Simulation summary

SiO2(101) (α-cristobalite, single SiOH: 4.9 nm⁻²), C atom (in C8H20HfN2; bonded to 2 H, N and C; C-N 1.45 Å, C-C 1.53 Å) of the adsorbed product of the step O-Hf(NEt2)3* + H → O-Hf(NEt2)2* + HNEt2 (earlier: Hf(NEt2)4 binds at O-H and loses NEt2 as HNEt2), at a coverage of 0.61/nm²; HSE06 ΔSCF on r2SCAN+rVV10 geometries (remark: its lab check passed, but had no case like this; the product may have lower forms); EB(C 1s) (adsorbate-free surface E_vac = 0, calibrated to one experimental line): 291.05 eV
bare Ta(110) surface, C atom (bonded to H and 2 C, and to 2 Ta of the surface; C-C 1.50 Å, C-surface Ta 2.37 to 2.45 Å) of intact adsorbed pyridine, at a coverage of 0.81/nm²; PBEsol ΔSCF on r2SCAN+rVV10 geometries (remark: its lab check passed, but had no case like this); binding energy of the C 1s photoemission line (zero at the Fermi level, calibrated using one measured line): 284.34 eV
hydroxylated α-Al2O3(0001) (15.3 bridging OH/nm²), C atom (in a molecule with no bond to the surface; bonded to 3 H and O) of intact adsorbed SiMe3(OMe), at a coverage of 0.73/nm²; PBEsol ΔSCF on r2SCAN+rVV10 geometries (remark: its lab check passed, but had no case like this); EB(C 1s) (adsorbate-free surface E_vac = 0, calibrated to one experimental line): 291.07 eV
unpassivated germanium (100) in the p(2×2) tilted-dimer structure, C atom (bonded to 3 H and Si; one of 3 alike) of intact adsorbed SiHMe3, at a coverage of 0.78/nm²; PBEsol ΔSCF on r2SCAN+rVV10 geometries (remark: its lab check passed, but had no case like this); EB(C 1s) (adsorbate-free surface E_vac = 0, calibrated to one experimental line): 289.15 eV
Si0.5Ge0.5(100)-2×1 with 1 ML of Cl (one on every dimer atom), C atom (in C8H24HfN4; bonded to 3 H and N; C-N 1.44 Å; one of 6 alike) of reacted Hf(NMe2)4 (turned into C8H24ClHfN4 (with Cl from the slab, on Si)), at a coverage of 0.82/nm²; r2SCAN ΔSCF on r2SCAN+rVV10 geometries (remark: its lab check passed, but had no case like this; one random arrangement of the alloy; other products may be lower); EB(C 1s) (adsorbate-free surface E_vac = 0, calibrated to one experimental line): 290.71 eV
fluorinated monoclinic HfO2(-111), with 18.3 F per nm², C atom (bonded to H, 2 C and Co; one of 5 alike) of intact adsorbed CoCp(CO)2, coverage 0.76 per nm²; r2SCAN ΔSCF on r2SCAN+rVV10 geometries (remark: its lab check passed, but had no case like this; the surface is metastable, as it has a lower form; a bond of the surface opens); EB(C 1s) (adsorbate-free surface E_vac = 0, calibrated to one experimental line): 290.93 eV
bare Co(0001) surface, C atom (bonded to H and 2 C, and to Co of the surface; one of 2 alike) of intact adsorbed Mo(C6H6)2, at a coverage of 1.19/nm²; r2SCAN ΔSCF on r2SCAN+rVV10 geometries (remark: its lab check passed, but had no case like this; partly dissociated, with a bond stretched by over 18%); binding energy of the C 1s photoemission line (zero at the Fermi level, calibrated using one measured line): 283.72 eV
(-111)-oriented monoclinic ZrO2 after surface hydroxylation (4.5 × 10¹⁴ OH/cm² in bridging sites), C atom (bonded to 3 H and N; one of 8 alike) of intact adsorbed Hf(NMe2)4, at a coverage of 0.75/nm²; r2SCAN ΔSCF on r2SCAN+rVV10 geometries (remark: its lab check passed, but had no case like this; a bond of the surface opens); EB(C 1s) (adsorbate-free surface E_vac = 0, calibrated to one experimental line): 289.85 eV
bare Cu(100) surface, C atom (bonded to H and 2 C, and to Cu of the surface) of intact adsorbed acetylacetone (enol), at a coverage of 0.99/nm²; r2SCAN ΔSCF on r2SCAN+rVV10 geometries (remark: its lab check passed, but had no case like this); binding energy of the C 1s photoemission line (zero at the Fermi level, calibrated using one measured line): 284.14 eV
distorted, bare (100) slab of cubic TaN, C atom (bonded to H and 2 C; C-C 1.40 to 1.46 Å) of intact adsorbed Pt(MeCp)Me3, at a coverage of 0.65/nm²; RPBE ΔSCF on r2SCAN+rVV10 geometries (remark: its lab check passed, but had no case like this; the thin slab distorts; the surface is metastable, as it has a lower form; partly dissociated, with a bond stretched by over 18%; the slab is probably too thin, so it may be 0.4 eV off); binding energy of the C 1s photoemission line (zero at the Fermi level, calibrated using one measured line): 284.54 eV
bare Mo(110) surface, C atom (bonded to 2 H and 2 C; C-C 1.53 to 1.54 Å) of intact adsorbed BuPO3H2, at a coverage of 0.65/nm²; r2SCAN ΔSCF on r2SCAN+rVV10 geometries (remark: its lab check passed, but had no case like this); binding energy of the C 1s photoemission line (zero at the Fermi level, calibrated using one measured line): 285.83 eV
pristine (001) facet of C54-type TiSi2, C atom (bonded to F, and to 2 Si and 2 Ti of the surface) of intact adsorbed CF, at a coverage of 0.64/nm²; RPBE ΔSCF on r2SCAN+rVV10 geometries (remark: its lab check passed, but had no case like this; the thin slab distorts; the surface is metastable, as it has a lower form; at best metastable, as a reacted form is lower); binding energy of the C 1s photoemission line (zero at the Fermi level, calibrated using one measured line): 284.74 eV
amorphous InGaZnO4 bearing 6.9 OH groups per square nanometer, C atom (in C12H29N3Ta; bonded to 3 H and C; one of 7 alike) of the adsorbed product of the step O-H* + Ta(NtBu)(NEt2)3 → O-Ta(NtBu)(NEt2)2* + HNEt2, at a coverage of 0.86/nm²; HSE06 ΔSCF on r2SCAN+rVV10 geometries (remark: its lab check passed, but had no case like this; one small patch, and a learned potential made the glass; the surface is metastable, as it has a lower form; the product may have lower forms); EB(C 1s) (adsorbate-free surface E_vac = 0, calibrated to one experimental line): 289.33 eV
AlN(0001), with three F for every four top Al atoms, C atom (in CH3; bonded to 3 H, and to Al of the surface) of reacted InMe3 (split into C2H6In (on Al and F) and CH3 (on Al)), coverage 1.00 per nm²; HSE06 ΔSCF on r2SCAN+rVV10 geometries (remark: its lab check passed, but had no case like this; the slab has an unscreened polarization field; the slab's own field lowers the top's lines by roughly 0.55 eV against the substrate's; other products may be lower); EB(C 1s) (adsorbate-free surface E_vac = 0, calibrated to one experimental line): 288.65 eV
bare W(110) surface, C atom (bonded to 2 H, N and C; one of 3 alike) of intact adsorbed NEt3, at a coverage of 0.88/nm²; RPBE ΔSCF on r2SCAN+rVV10 geometries (remark: its lab check passed, but had no case like this); binding energy of the C 1s photoemission line (zero at the Fermi level, calibrated using one measured line): 285.68 eV
Pt(111)-(2×2)-O (θ = 1/4, fcc sites), C atom (in C9H9O3Ru; bonded to 3 C and Ru; one of 2 alike) of the adsorbed product of the step Ru(dmbd)(CO)3 → C9H9O3Ru* + H* (Ru(dmbd)(CO)3 dissociates at a C-H bond of one of the diene's methyls; dmbd = 2,3-dimethylbutadiene), at a coverage of 0.94/nm²; PBEsol ΔSCF on r2SCAN+rVV10 geometries (remark: its lab check passed, but had no case like this; the program warned about the relaxation's electronic state; the product may have lower forms); binding energy of the C 1s photoemission line (zero at the Fermi level, calibrated using one measured line): 284.20 eV
clean GaN(10-10) surface, C atom (bonded to 3 H and Si; one of 3 alike) of intact adsorbed SiMe3Cl, at a coverage of 1.01/nm²; HSE06 ΔSCF on r2SCAN+rVV10 geometries (remark: its lab check passed, but had no case like this; at best metastable, as a reacted form is lower); EB(C 1s) (adsorbate-free surface E_vac = 0, calibrated to one experimental line): 289.69 eV
bare Ir(111) surface, C atom (in CO; bonded to O, and to Ir of the surface; one of 2 alike) of reacted dicobalt hexacarbonyl tert-butylacetylene (split into C10H9Co2O4 (on Ir), 2 × CO (on Ir) and H (on Ir)), at a coverage of 0.63/nm²; RPBE ΔSCF on r2SCAN+rVV10 geometries (remark: its lab check passed, but had no case like this; other products may be lower); binding energy of the C 1s photoemission line (zero at the Fermi level, calibrated using one measured line): 286.09 eV
amorphous Ta2O5 with 4.7 OH per nm², C atom (in C4H13N2OTi; bonded to 3 H and N; C-N 1.47 Å; one of 2 alike) of the adsorbed product of the step O-Ti(NMe2)3* + H2O → O-Ti(NMe2)2(OH)* + HNMe2 (earlier: Ti(NMe2)4 binds at O-H and loses NMe2 as HNMe2), coverage 0.79 per nm²; HSE06 ΔSCF on r2SCAN+rVV10 geometries (remark: its lab check passed, but had no case like this; one small patch, and a learned potential made the glass; the surface is metastable, as it has a lower form; the product may have lower forms); EB(C 1s) (adsorbate-free surface E_vac = 0, calibrated to one experimental line): 289.63 eV
clean GaAs(110) surface, C atom (bonded to O, and to Ga of the surface) of intact adsorbed CO, at a coverage of 0.74/nm²; r2SCAN ΔSCF on r2SCAN+rVV10 geometries (remark: its lab check passed, but had no case like this; less sure, as electrons probably drifted into a level that the hole pulls down); EB(C 1s) (adsorbate-free surface E_vac = 0, calibrated to one experimental line): 292.23 eV
La2O3(0001) (hexagonal, hydroxylated, 10.0 OH/nm²), C atom (in C2H6Al; bonded to 3 H and Al; one of 2 alike) of the adsorbed product of the step O-H* + AlMe3 → O-AlMe2* + CH4, at a coverage of 0.83/nm²; PBEsol ΔSCF on r2SCAN+rVV10 geometries (remark: its lab check passed, but had no case like this; one of several forms of this termination; the surface is metastable, as it has a lower form; the product may have lower forms; a little less sure, as it converged slowly); EB(C 1s) (adsorbate-free surface E_vac = 0, calibrated to one experimental line): 287.31 eV
clean β-Si3N4(0001) slab, C atom (in CH3; bonded to 3 H, and to Si of the surface; one of 2 alike) of reacted AlMe2(OiPr) (split into Al (on N), 2 × CH3 (on Si) and C3H7O (on Si)), at a coverage of 0.67/nm²; r2SCAN ΔSCF on r2SCAN+rVV10 geometries (remark: its lab check passed, but had no case like this; the surface is metastable, as it has a lower form; other products may be lower); EB(C 1s) (adsorbate-free surface E_vac = 0, calibrated to one experimental line): 289.50 eV
bare β-Ga2O3(010), C atom (in C2H6N; bonded to 3 H and N; one of 2 alike) of the adsorbed product of the step Hf(NMe2)4 → Hf(NMe2)3* + NMe2*, coverage 0.73 per nm²; PBEsol ΔSCF on r2SCAN+rVV10 geometries (remark: its lab check passed, but had no case like this; the surface is metastable, as it has a lower form; the product may have lower forms); EB(C 1s) (adsorbate-free surface E_vac = 0, calibrated to one experimental line): 291.19 eV
bare NiSi(010), in the setting Pnma, whose b is the shortest axis, C atom (bonded to H, 2 C and Co, and to Ni of the surface) of intact adsorbed CoCp2, coverage 0.89 per nm²; r2SCAN ΔSCF on r2SCAN+rVV10 geometries (remark: its lab check passed, but had no case like this; the thin slab distorts; the surface is metastable, as it has a lower form; partly dissociated, with a bond stretched by over 18%; a bond of the surface opens); binding energy of the C 1s photoemission line (zero at the Fermi level, calibrated using one measured line): 284.62 eV
bare, unpassivated (101) surface of the anatase polymorph of TiO2, C atom (bonded to 3 H and Si; one of 3 alike) of intact adsorbed SiMe3Cl, at a coverage of 0.86/nm²; r2SCAN ΔSCF on r2SCAN+rVV10 geometries (remark: its lab check passed, but had no case like this; at best metastable, as a reacted form is lower); EB(C 1s) (adsorbate-free surface E_vac = 0, calibrated to one experimental line): 290.08 eV
bare Ru(0001) surface, C atom (bonded to O and S) of intact adsorbed COS, at a coverage of 0.99/nm²; RPBE ΔSCF on r2SCAN+rVV10 geometries (remark: its lab check passed, but had no case like this; at best metastable, as a reacted form is lower); binding energy of the C 1s photoemission line (zero at the Fermi level, calibrated using one measured line): 286.57 eV
Si(100)-(2×1), with one OH and one H on each dimer, and every OH on the same side of the row, C atom (in a molecule with no bond to the surface; bonded to 2 H, C and S) of intact adsorbed HexSH, coverage 0.85 per nm²; HSE06 ΔSCF on r2SCAN+rVV10 geometries (remark: its lab check passed, but had no case like this; the surface is metastable, as it has a lower form); EB(C 1s) (adsorbate-free surface E_vac = 0, calibrated to one experimental line): 290.20 eV
(111)-oriented TiN with O on every N site of the next growth layer and H attached to one of every three such O atoms, C atom (bonded to 2 F, and to O and Ti of the surface) of intact adsorbed CF2, at a coverage of 1.08/nm²; PBEsol ΔSCF on r2SCAN+rVV10 geometries (remark: its lab check passed, but had no case like this; an idealized termination; at best metastable, as a reacted form is lower); binding energy of the C 1s photoemission line (zero at the Fermi level, calibrated using one measured line): 288.79 eV
bare Pd(111), C atom (bonded to 3 H and N; one of 6 alike) of intact adsorbed HfCp(NMe2)3, coverage 0.95 per nm²; r2SCAN ΔSCF on r2SCAN+rVV10 geometries (remark: its lab check passed, but had no case like this); binding energy of the C 1s photoemission line (zero at the Fermi level, calibrated using one measured line): 285.36 eV
bare bixbyite In2O3(111), C atom (bonded to 3 H and N; one of 4 alike) of intact adsorbed SiMe2(NMe2)2, coverage 0.56 per nm²; r2SCAN ΔSCF on r2SCAN+rVV10 geometries (remark: its lab check passed, but had no case like this); EB(C 1s) (adsorbate-free surface E_vac = 0, calibrated to one experimental line): 291.54 eV
ZnO(10-10) (wurtzite, clean surface), C atom (in C4H13N2Si; bonded to 3 H and N; one of 4 alike) of the adsorbed product of the step SiH(NMe2)3 → SiH(NMe2)2* + NMe2*, at a coverage of 0.75/nm²; r2SCAN ΔSCF on r2SCAN+rVV10 geometries (remark: its lab check passed, but had no case like this; the product may have lower forms); EB(C 1s) (adsorbate-free surface E_vac = 0, calibrated to one experimental line): 291.80 eV